Calculated properties

Compound  Space group  Case  Method  Remark  Result
a-In-Zn-O (cation ratio In:Zn = 1:2)  -  Zn atom (bonded to 3 O; to 4 O without the defect; 1.64 Å from the defect) at an O vacancy (charge 0; the missing O was bonded to 1 In and 2 Zn; nearest metals Zn at 1.6 Å, Zn at 1.6 Å, In at 1.9 Å, Zn at 3.3 Å and Zn at 3.4 Å)  DFT-r2SCAN  such values missed their lab check; a learned potential made the glass  ⁶⁷Zn quadrupolar coupling constant C_Q 18.8 MHz; η_Q 0.53
amorphous ZrO2 on amorphous Al2O3  -  O atom (bonded to 3 Zr at 2.02 to 2.15 Å; 2.8 Å from the defect's centre; 4.3 Å into the amorphous ZrO2 from the interface) at an O vacancy (charge +2; 5.6 Å into the amorphous ZrO2 from the interface) in a stack  HSE06 ΔSCF  atoms' shifts narrowly missed their lab check; one small model of the interface; includes a wider rearrangement of the stack  O 1s XPS peak shift toward higher binding energy from the average position inside the amorphous ZrO2 before the defect is introduced 0.15 eV
rearranged, initially bare monoclinic ZrO2(001) surface at an adsorbed HBr coverage of 11.2 nm⁻²  -  surface unit cell of 1.07 nm²  HSE06//r2SCAN+rVV10  a rebuilt layer, which a real surface needn't reach  shift of the vacuum level from the unmodified surface, relative to the potential deep in the slab 0.96 eV
O vacancy near the amorphous HfO2/amorphous Al2O3 interface  -  at a depth of 4.1 Å in amorphous Al2O3 from interface 1, 3-fold coordinated by Al, E_F = E_VBM of a-HfO2, relative to molecular O2  HISS  one site in one model; not converged with the cell's size; not checked against measurements  defect formation energy in charge state +1 2.86 eV
p(2×2) asymmetric-dimer reconstruction of clean Si(100)  -  Ta atom (bonded to 4 N, and to Si of the surface) of intact adsorbed Ta(NtBu)(NEt2)3, surface coverage 0.42 nm⁻²  r2SCAN ΔSCF on r2SCAN+rVV10 geometries  not checked against measurements; at best metastable, as a reacted form is lower; less sure for a transition metal in a compound  initial-state part of the Ta 4f7/2 shift (relative to Ta bonded to 4 N in gaseous Ta(NtBu)(NEt2)3) 2.47 eV
HCl-covered tetragonal SrTiO3(001), TiO2-terminated, at 9.9 HCl per nm², starting from the bare surface  -  surface unit cell of 1.21 nm²  HSE06//r2SCAN+rVV10  a rebuilt layer, which a real surface needn't reach  vacuum-referenced VBM of the slab's upper half -8.59 eV; LUMO energy of the top half of the slab with respect to the vacuum level -5.26 eV
H/GaN(10-10) with 2.0 H atoms nm⁻² adsorbed on the originally clean surface  -  surface unit cell of 0.99 nm²  r2SCAN+rVV10  -  mean Bader charge per added hydrogen atom bonded to 1 N 0.36 e; r(H-N), average bond length for added H atoms bonded to 1 N 1.020 Å
amorphous indium gallium zinc oxide with an atomic ratio of In:Ga:Zn = 5:1:6  -  In atom (bonded to 6 O; 3.83 Å from the defect) at interstitial H (charge -1; as H on metal; nearest metals Zn at 1.7 Å, In at 1.9 Å, Zn at 2.2 Å, Zn at 3.3 Å and In at 3.5 Å)  DFT-r2SCAN  such values missed their lab check, which had only other elements; a learned potential made the glass; usually not the lowest form at this charge  QCC C_Q for In-115 -203 MHz; η_Q 0.58
a-In-Ga-O (cation ratio In:Ga = 2:1)  -  108 O atoms, quenched sample no. 4, free of defects  DFT-r2SCAN  not checked against measurements; a learned potential made the glass  standard deviation of the initial-state O 1s core-level shift across atoms 0.33 eV; minimum initial-state O 1s binding energy shift relative to the mean -0.67 eV; maximum initial-state O 1s binding-energy shift relative to the mean over these atoms 0.60 eV
HfSiO4  I41/amd  vanadium (V, which isn't a vacancy) on Hf's site, charge 0, spin 1/2, about D2d symmetry, nucleus: Si with 4 O at 1.63 Å, 2.94 Å from the atom with the most spin, mean of 2 alike  DFT-HSE06  the isotropic part lacks core polarization  ²⁹Si A-tensor principal component of least magnitude -1.76 MHz; middle principal silicon-29 HFC value by magnitude -2.31 MHz; largest-magnitude principal component of A(²⁹Si) -4.07 MHz
Cl on O's site in amorphous InGaZnO4 (cooled at 270 K/ps)  -  at an O site originally bonded to Zn at 1.87 Å, Zn at 1.98 Å, In at 2.08 Å, In at 2.22 Å  DD-PBE0  a learned potential made the glass; not checked against measurements; one site in one model; includes a lasting rearrangement of the glass  reaction energy for filling the oxygen vacancy with ½Cl2 (charge state 0 → +1, Fermi level at the CBM, negative if favorable) -2.44 eV; reaction energy for filling the oxygen vacancy with ½Cl2 (charge state +2 → +1, Fermi level at the CBM, negative if favorable) -4.00 eV
pristine (100) face of TiN  -  ordered monolayer of the phosphonic acid C11H23O3P (R-PO(OH)2 → RPO3H* + ½ H2, R = undec-10-enyl), molecules packed at 3.2 per nm², 2 to a cell  r2SCAN+rVV10 on rev-vdW-DF2 geometries  this kind of calculation missed its lab check; such changes were mostly too negative  work function shift ΔΦ on coating 0.70 eV
HfO2-on-silicon system with (001) substrate orientation  -  Hf atom (bonded to 5 O at 2.01 to 2.17 Å and 1 Hf at 3.46 Å; 2.0 Å from the defect's centre; 6.7 Å into the amorphous HfO2 from the interface) at an O vacancy (charge 0; 6.6 Å into the amorphous HfO2 from the interface) in a stack  HSE06 ΔSCF  atoms' shifts narrowly missed their lab check; one small model of the interface; the frozen core made Hf's shifts 21% too large in test molecules  defect-induced shift in the Hf 4f binding energy of the same atom -0.36 eV
Si4O5N2-on-silicon system with (001) substrate orientation  -  O atom (bonded to 2 Si at 1.62 to 1.63 Å with an angle of 151°; 2.3 Å from the defect's centre; 0.3 Å into the amorphous Si4O5N2 from the interface) at interstitial H (charge +1; 1.3 Å into the Si from the interface) in a stack  HSE06 ΔSCF  atoms' shifts narrowly missed their lab check; one small model of the interface  O 1s XPS peak shift toward higher binding energy from the average position inside the amorphous Si4O5N2 before the defect is introduced -0.07 eV
zinc-blende InP  F-43m  B on P's site, neutral, 2 unpaired electrons  PBEsol (partly with r2SCAN force constants) + T-matrix and Boltzmann transport  the same calculation in r2SCAN missed its lab check; leaves out scattering by the defect's spin or reorientation; rough, as its electronic state depends on the k-points; sensitive to a small gap between the defect's levels  phonon thermal conductivity at 300 K and a defect density of 1 × 10¹⁷ cm⁻³ 50.9 W/m·K; phononic thermal conductivity at 300 K with 1 × 10¹⁸ defects per cubic centimeter 49.4 W/m·K; lattice thermal conductivity κ_l (300 K, 1e19 defects/cm³) 39.8 W/m·K; phononic thermal conductivity at 300 K with 1 × 10²⁰ defects per cubic centimeter 21.0 W/m·K
single cobalt adatom at an A-type step, with its square microfacet, on Mg(0001)  -  -  RPBE  the same calculation in r2SCAN+rVV10 missed its lab check on metal adatoms; the adatom is metastable, as it's lower once it enters or rearranges the surface  atomic adsorption energy at the ascending step edge, relative to the free atom (negative if bound) -2.903 eV
hydroxylated monoclinic HfO2(-111), with 2.3 terminal OH and 2.3 bridging OH per nm²  -  band of the O-H stretch of hydrogen-bonded OH bonded to two Hf (one mode per cell) at the reacting site before the step O-H* + AlMe3 → O-AlMe2* + CH4, 1.3 nm² cell  DFT-PBEsol  -  average interatomic distance in the bonds that stretch 1.030 Å
H atom on the mixed Al/Co-terminated CoAl(110) surface bearing 6.6 Al(CH3)/nm²  -  0.91 nm² surface supercell  rev-vdW-DF2  -  adsorbate net charge from Bader charge analysis -0.38 e; work function change upon adsorption, ΔΦ -0.06 eV; highest harmonic vibrational frequency of the adsorbate 1110 1/cm
the reactant complex of the gas-phase protolysis Nb(OH)3F2 + H2O → Nb(OH)4F + HF  -  singlet  ωB97X-D3(BJ)  -  ΔS with respect to the free reactants at 298 K and 1 bar -132.8 J/(mol K); Σq_Hirshfeld (atoms of reactant 1) -0.17 e
titanium trialuminide  I4/mmm, no. 139  Ti-site Be (Be_Ti)  DFT-r2SCAN  -  Bader charge on Be 0.43 e; μ(Be) 0 μ_B; relaxation volume ΔV_rel -3.2 Å3; closest Be-Al contact 2.65 Å
TiSi  Pnma  Pd migration by the vacancy mechanism, on Ti's site, paired with a vacancy of Ti, axes b < c < a  optB86b-vdW on r2SCAN geometries  the same calculation in r2SCAN missed its lab check  activation energy for diffusion with a frozen-in vacancy concentration 2.76 eV
N interstitial at the (101) twin boundary of MnP-type NiSi  -  0.99 solute atoms/nm²  DFT-r2SCAN  a lower structure may exist  dilation normal to the GB plane relative to the clean GB 0.05 Å
In2O3(111) (bixbyite, clean surface)  -  Cl atom (bonded to Hf, and to In of the surface) of intact adsorbed HfCl4, surface coverage 0.56 nm⁻²  r2SCAN+rVV10  partly dissociated, with a bond stretched by over 18%; at best metastable, as a reacted form is lower  chlorine–hafnium bond length 2.88 Å; d(Cl–In_surf) 2.66 Å; height h above the top non-H atom of the adsorbate-free slab 0.9 Å
a-SiO2 (4.1 OH/nm²)  -  band of the antisymmetric deformation of CH3 bonded to O (6 modes per cell) at the reacting site before the step O-H* + O-Hf(OMe)3* → (O)2Hf(OMe)2* + MeOH (earlier: Hf(OMe)4 monomer binds at O-H and loses OMe as MeOH), 1.5 nm² supercell  r2SCAN+rVV10  such values missed their lab check in r2SCAN+rVV10; one small patch, and a learned potential made the glass  harmonic vibrational frequency of the band's lowest mode 1484 1/cm; ω_harm (highest mode of the band) 1494 1/cm
zinc-blende GaAs  F-43m  Ga on As's site next to Si on As's site, charge 0, spin 1/2, about C1 symmetry  r2SCAN on HSE06 geometries  sensitive to the k-mesh  net unpaired spin on all arsenic atoms combined 0.45 electrons; net unpaired spin on all gallium atoms combined 0.54 electrons; net unpaired spin on all silicon atoms combined 0.01 electrons
cubic Sc2O3  Ia-3  Pd on Sc's site, on the 8a site with 6 O neighbours at a mean 2.12 Å  DFT-HSE06  -  PL FWHM (300 K, electron capture, initial charge 0) 0.80 eV
cubic yttrium oxide  -  Y-site Ni (Ni_Y), 6-fold O-coordinated Y site, mean distance 2.28 Å, total magnetic moment 2 μB for q = -1 and 1 μB for q = -2, metastable configuration for q = -2  DFT-r2SCAN  a real capture probably passes through an excited state; one vibration describes it poorly; the host also self-traps holes; from an extrapolated curve; such barriers missed their lab check, and real ones can be far lower  classical barrier for hole capture at charge state -2 (configuration-coordinate diagram) 1.22 eV; activation barrier for capture of a hole at charge -2, Marcus model 0.74 eV
freestanding rutile-type SnO2 (P42/mnm) nanosheet with (110) faces and a thickness of 4 cation layers  -  2×1 in-plane cell, uptake of 4 HF per face per 43 Å²  one-shot HSE06 on r2SCAN+rVV10 orbitals and geometries  not checked against measurements; some molecules are loosely bound and turn easily; sensitive to the arrangement of H; the k-mesh can miss a band edge  electron affinity (EA) based on the bulk conduction band edge, averaged over the top and bottom surfaces 6.89 eV
dissociation of adsorbed H2O2 into adsorbed OOH and H on Ir(111) at an EtCp precoverage of 1.9 nm⁻²  -  1.61 nm² surface supercell  rev-vdW-DF2  this method missed its lab check on clean surfaces' barriers; it binds differently on the clean surface; the clean surface's cell may differ in width  E_TS(covered) − E_TS(clean), both relative to the gas phase -0.24 eV
hydroxylated (0001) surface of α-Al2O3 with a bridging OH density of 15.3 nm⁻²  -  surface O atom (bonded to H and 2 Al, and to Al of the adsorbate; donating 2 H bonds to O; 0.2 Å above the adsorbate-free surface's top heavy atom) beside intact adsorbed Al(NMe2)3, surface coverage 0.73 nm⁻²  r2SCAN ΔSCF on r2SCAN+rVV10 geometries  its lab check passed, but had no case like this  E_B(O 1s) (adsorbate-free surface E_vac = 0, calibrated to one experimental line) 536.30 eV; oxygen 1s core-electron binding energy shift (ΔCEBE) from the same level in the substrate 2.06 eV; O 1s XPS shift due to initial-state effects, measured from the substrate's own peak 1.62 eV; final-state contribution to the O 1s core-level shift relative to the substrate peak 0.44 eV
IrAl  Pm-3m, no. 221  defect pair of an Al-site vacancy and O at an interstitial site (V_Al–O_i)  LAK + defect scattering theory  not checked against measurements; only metastable, as the same atoms are lower as a pair  residual resistivity increase per at.% of defects, dilute limit 46.3 μΩ cm per at.%
the aqueous cleavage of the Si-Si bond of SiHF-Si on an edge of a ten-atom cage cut from silicon and capped with H, as on a (100) face (a cluster model of silicon) by NH2O⁻  -  3 further explicit waters, etchant at 1 mol/L, associative path  ωB97M-V/SMD//B3LYP-D4  this method missed its lab check  ΔG(isolated reactants → H-transfer TS4) at 25 °C -12.9 kJ mol⁻¹; G(product complex) − G(separated reactants) at 25 °C -127.1 kJ mol⁻¹